Calculated properties

Q: What does DFT-LDA give for a neutral missing zirconium atom (v_{Zr}) (next to 2 Y and 10 Zr) in YZr11 (P6/mmm, no. 191) (36-atom cell, Zr-rich) (remark: doubtful: it includes the strain energy of another functional's geometry)?
A: The ΔE_f is 2.53 eV.